crystal & space group & system & theory & remark & result \\
\hline
alpha-aluminium oxide & - & complex formed by a H interstitial defect and Hf incorporated on the Al sublattice (H$_{i}$–Hf$_{Al}$), charge +1, spin 1/2, about C1 symmetry, nucleus: O with 3 Al at 1.86 to 1.99 Å, 1 Hf at 2.00 Å and 1 H at 2.10 Å, 2.1 Å from the atom with the most spin, mean of 2 alike & DD-PBE0 on HSE06 geometries & this charge is never the stable one & ¹⁷O hyperfine coupling (A$_{xx}$ + A$_{yy}$ + A$_{zz}$)/3 -10.4 MHz; electron–nuclear dipolar coupling constant T for ¹⁷O (A∥ = A$_{iso}$ + 2T) -7.70 MHz; Voronoi spin population of the atom 0.039 electrons \\
monoclinic HfO2 & P21/c & Mg on Hf's site next to Ta on Hf's site, charge 0, spin 1/2, about C1 symmetry, nucleus: O with 3 Hf at 2.04 to 2.18 Å, 2.73 Å from the atom with the most spin & PBEsol on HSE06 geometries & this charge is never the stable one & ¹⁷O hyperfine coupling (A$_{xx}$ + A$_{yy}$ + A$_{zz}$)/3 -6.76 MHz; electron–nuclear dipolar coupling constant T for ¹⁷O (A∥ = A$_{iso}$ + 2T) -11.6 MHz; electric quadrupole interaction constant eQV_zz/h of O-17 1.13 MHz; Voronoi spin population of the atom 0.073 electrons \\